Computed values

H interstitial in amorphous InGaZnO4 (cooling rate 270 K/ps) (q = +1, O–H configuration, O bonds to Ga/In/Zn of 1.88/2.24/2.25 Å, second-shortest H–O distance 1.74 Å) was studied in DFT-r2SCAN (remark: a learned potential made the glass; this method's wavenumbers just missed their lab check), where its harmonic O-H stretch wavenumber equals 3052 cm-1, its O-H bond length equals 1.001 Å and its Bader charge of H equals 0.63 e.